Simulation summary

Crystal, System, Theory, Remark, Density of states at the Fermi level in cation plane 7 [per eV per cation], Density of states at the Fermi level in cation plane 8 [per eV per cation]
wurtzite Al0.67Sc0.33N(0001) thin-film capacitor with its top and bottom Mo(110) electrodes shorted together, "8 cation planes thick, ordered alloy with zigzag chains of the rarer cation, bcc Mo strained to fit the film, single domain, with Ti in place of the metal of the electrode's first plane at its top interface, polarized toward the top interface, planes counted from the interface that the polarization points away from", r²SCAN+rVV10, not checked against measurements; an interface reacted, 0.017, 0.077